First-principles data

With r2SCAN shifted to the HSE06 gap, we obtain for BaSr2PbF8 (I4/mmm, tetragonal) an onset of direct absorption at 1 per μm of 6.97 eV, a computed onset above band gap of 0.19 eV, an onset of direct absorption at 10 per μm of 6.98 eV, a direct absorption at 589 nm of 0.00 per μm and an efficiency of an ideal solar cell 0.5 μm thick by direct absorption of 0.0 %. With r2SCAN+rVV10 shifted to the HSE06 gap, we obtain for BaZnOTe (P63mc) an onset of direct absorption at 1 per μm of 2.83 eV, a computed onset above band gap of 0.02 eV, an onset of direct absorption at 10 per μm of 3.31 eV, a direct absorption at 589 nm of 0.00 per μm and an efficiency of an ideal solar cell 0.5 μm thick by direct absorption of 6.6 %. Calculations on PbScO(AsO4) (C2/c) with r2SCAN shifted to the HSE06 gap yield an onset of direct absorption at 1 per μm of 4.85 eV, a computed onset above band gap of 0.27 eV, an onset of direct absorption at 10 per μm of 5.10 eV, a direct absorption at 589 nm of 0.00 per μm and an efficiency of an ideal solar cell 0.5 μm thick by direct absorption of 0.0 %. Calculations on C15H14O4 (P-1) with r2SCAN+rVV10 shifted to the HSE06 gap yield an onset of direct absorption at 1 per μm of 4.05 eV, a computed onset above band gap of 0.03 eV, an onset of direct absorption at 10 per μm of 4.05 eV, a direct absorption at 589 nm of 0.00 per μm and an efficiency of an ideal solar cell 0.5 μm thick by direct absorption of 0.0 %. Calculations on AgPbCl3 (Cm, monoclinic) with r2SCAN+rVV10 shifted to the HSE06 gap yield an onset of direct absorption at 1 per μm of 4.03 eV, a computed onset above band gap of 0.15 eV, an onset of direct absorption at 10 per μm of 4.12 eV, a direct absorption at 589 nm of 0.00 per μm and an efficiency of an ideal solar cell 0.5 μm thick by direct absorption of 0.0 %. With r2SCAN+rVV10 shifted to the HSE06 gap, we obtain for Cs2ThTe3 (C2/m, monoclinic) an onset of direct absorption at 1 per μm of 2.84 eV, a computed onset above band gap of 0.13 eV, an onset of direct absorption at 10 per μm of 2.99 eV, a direct absorption at 589 nm of 0.00 per μm and an efficiency of an ideal solar cell 0.5 μm thick by direct absorption of 6.3 %. With r2SCAN+U shifted to the HSE06 gap, we obtain for NiZrF6 (R-3, rhombohedral) an onset of direct absorption at 1 per μm of 6.60 eV, a computed onset above band gap of 0.11 eV, an onset of direct absorption at 10 per μm of 7.04 eV, a direct absorption at 589 nm of 0.00 per μm and an efficiency of an ideal solar cell 0.5 μm thick by direct absorption of 0.0 %. With r2SCAN shifted to the HSE06 gap, we obtain for NASICON-type CaHf4(PO4)6 an onset of direct absorption at 1 per μm of 6.97 eV, a computed onset above band gap of 0.11 eV, an onset of direct absorption at 10 per μm of 7.44 eV, a direct absorption at 589 nm of 0.00 per μm and an efficiency of an ideal solar cell 0.5 μm thick by direct absorption of 0.0 %. With r2SCAN shifted to the HSE06 gap, we obtain for EuAt2·2H2O (C2/c, monoclinic) an onset of direct absorption at 1 per μm of 3.87 eV, a computed onset above band gap of 1.02 eV, an onset of direct absorption at 10 per μm of 4.25 eV, a direct absorption at 589 nm of 0.00 per μm and an efficiency of an ideal solar cell 0.5 μm thick by direct absorption of 0.6 %. With r2SCAN shifted to the HSE06 gap, we obtain for K4La3InO8 (R-3m, rhombohedral) an onset of direct absorption at 1 per μm of 3.92 eV, a computed onset above band gap of 0.20 eV, an onset of direct absorption at 10 per μm of 5.35 eV, a direct absorption at 589 nm of 0.00 per μm and an efficiency of an ideal solar cell 0.5 μm thick by direct absorption of 0.2 %. With r2SCAN+rVV10 shifted to the HSE06 gap, we obtain for C8H18BBr2NO2 (P-1, triclinic) an onset of direct absorption at 1 per μm of 5.79 eV, a computed onset above band gap of 0.04 eV, an onset of direct absorption at 10 per μm of 5.87 eV, a direct absorption at 589 nm of 0.00 per μm and an efficiency of an ideal solar cell 0.5 μm thick by direct absorption of 0.0 %. With r2SCAN+U shifted to the HSE06 gap, we obtain for CoMnB2O5 (P-1, triclinic) an onset of direct absorption at 1 per μm of 4.44 eV, a computed onset above band gap of 0.06 eV, an onset of direct absorption at 10 per μm of 5.64 eV, a direct absorption at 589 nm of 0.00 per μm and an efficiency of an ideal solar cell 0.5 μm thick by direct absorption of 0.0 %.